Pb1 Rh2 Si1 Y2 (Imma, no. 74) | DFT (LDA) (remark: doubtful: it includes the strain energy of another functional's geometry) | YRhSi–YRhPb mixing energy (P4/nmm endmembers as reference) 62.23 meV per atom